DFT results

Within r²SCAN, YMnRhSi2 (I-4m2) is found to have a states at the Fermi level of 0.34 per eV per atom.

Ba2Pd3ZnGa4 (P-4m2) was studied in r²SCAN, where its states at the Fermi level equals 0.53 per eV per atom.

Within r²SCAN, La4CoSn2 (No. 11) is found to have a states at the Fermi level of 0.51 per eV per atom.

NaCdIn2 (No. 63) was studied in r²SCAN, where its states at the Fermi level equals 0.23 per eV per atom.

PtCuAuIn (No. 119) was studied in r²SCAN, where its states at the Fermi level equals 0.28 per eV per atom.

Within r²SCAN, Ca3YMg4 (No. 123) is found to have a states at the Fermi level of 0.73 per eV per atom.

Ti2NbSe4 (No. 12) was studied in r²SCAN, where its states at the Fermi level equals 0.38 per eV per atom.

Within r²SCAN, La4PtAgAu2 (No. 166) is found to have a states at the Fermi level of 0.86 per eV per atom.